Within transition-state theory on rev-vdW-DF2//r2SCAN+rVV10, pivalic acid adsorbed on amorphous SiO₂ surface with an OH density of 4.1 nm⁻² (lateral cell area 1.45 nm², under 10 Pa of gas) (remark: not checked against measurements; one patch of a glass that a learned potential made; the slab has a lower form) is found to have a log10 θeq of the intact molecule at 250 °C, neglecting reactions of -3.4. Tetrakis(dimethylamido)hafnium adsorbed on a full inhibitor layer of butylamine (bound by BuNH2 → C4H10N* + ½ H2; 6.1 per nm²), less one molecule per cell, on clean Cu(111) (lateral cell area 1.48 nm², under 10 Pa of gas) was studied in transition-state theory on rev-vdW-DF2//r2SCAN+rVV10 (remark: not checked against measurements; with estimated vibrations), where its log10 θeq of the intact molecule at 250 °C, neglecting reactions equals -11.0. Bis(cyclopentadienyl)dihydridomolybdenum adsorbed on bare Mo(110) (1.12 nm² cell, gas at 10 Pa) was studied in transition-state theory on rev-vdW-DF2//r2SCAN+rVV10 (remark: this method missed its lab check on desorption; the adsorbed molecule has a nearly broken bond), where its log10 θeq of the intact molecule at 250 °C, neglecting reactions equals 0.0. MoCl5 adsorbed on a full inhibitor layer of ethanol (bound by EtOH → C2H5O* + ½ H2; 5.7 per nm²) on clean Ru(0001) (lateral cell area 1.57 nm², under 10 Pa of gas) was studied in transition-state theory on r2SCAN+rVV10 (remark: not checked against measurements; it binds more strongly between the inhibitors; the adsorbed precursor is ionized, so this holds only at about one per cell; with estimated vibrations), where its log10 θeq of the intact molecule at 400 °C, neglecting reactions equals -0.8. MoO2Br2 adsorbed on a full inhibitor layer of butanethiol (bound by BuSH → C4H9S* + ½ H2; 5.6 per nm²), less one molecule per cell, on pristine (100) surface of TiN (lateral cell area 1.78 nm², under 10 Pa of gas) was studied in transition-state theory on optB88-vdW//r2SCAN+rVV10 (remark: not checked against measurements; it binds more strongly between the inhibitors; its electronic state is in doubt; rates may be too high at low temperature; the reference layer relaxed to a lower form; with estimated vibrations), where its log10 θeq of the intact molecule at 400 °C, neglecting reactions equals -9.7. Within transition-state theory on rev-vdW-DF2//r2SCAN+rVV10, MoO2Br2 adsorbed on a full inhibitor layer of acetic acid (bound by AcOH + OH* → C2H3O2* + H2O; 5.4 per nm²) on amorphous Al2O3 with 7.2 OH per nm² (1.11 nm² cell, gas at 10 Pa) (remark: not checked against measurements; one patch of a glass that a learned potential made; the reference layer relaxed to a lower form; the slab has a lower form; with estimated vibrations) is found to have a log10 θeq of the intact molecule at 400 °C, neglecting reactions of -8.2. Benzaldehyde adsorbed on clean W(110) (lateral cell area 1.13 nm², under 10 Pa of gas) was studied in transition-state theory on rev-vdW-DF2//r2SCAN+rVV10 (remark: this method missed its lab check on desorption), where its log10 θeq of the intact molecule at 250 °C, neglecting reactions equals 0.0. Within transition-state theory on rev-vdW-DF2//r2SCAN+rVV10, Mo(CO)6 adsorbed on a full inhibitor layer of HCOOH (bound by HCOOH + NH2* → CHO2* + NH3; 4.3 per nm²) on a-Si₃N₄ slab terminated by NH₂ (4.3 nm⁻²) and NH (4.3 nm⁻²) (lateral cell area 1.16 nm², under 10 Pa of gas) (remark: not checked against measurements; one patch of a glass that a learned potential made; the slab has a lower form; with estimated vibrations) is found to have a log10 θeq of the intact molecule at 250 °C, neglecting reactions of -8.9. Within transition-state theory on optB88-vdW//r2SCAN+rVV10, MoF6 adsorbed on amorphous Ta2O5 with 4.7 OH per nm² (1.27 nm² cell, gas at 10 Pa) (remark: not checked against measurements; includes a surface proton's move; one patch of a glass that a learned potential made; the slab has a lower form) is found to have a log10 θeq of the intact molecule at 250 °C, neglecting reactions of -0.5. Bis(cyclopentadienyl)dimethylhafnium adsorbed on a full inhibitor layer of trimethoxy(propyl)silane (bound by Si(nPr)(OMe)3 + H* → SiC5H13O2* + CH4O; 2.5 per nm²), less one molecule per cell, on amorphous HfO₂ surface with an OH density of 6.7 nm⁻² (lateral cell area 1.19 nm², under 10 Pa of gas) was studied in transition-state theory on ωB97M-V//r2SCAN+rVV10 (remark: not checked against measurements; one patch of a glass that a learned potential made; with estimated vibrations), where its log10 θeq of the intact molecule at 250 °C, neglecting reactions equals -3.3. Methylsilane adsorbed on bare Si(100), with buckled dimers (p(2×2)) (1.18 nm² cell, gas at 10 Pa) was studied in transition-state theory on optB88-vdW//r2SCAN+rVV10 (remark: not checked against measurements), where its log10 θeq of the intact molecule at 250 °C, neglecting reactions equals -6.1.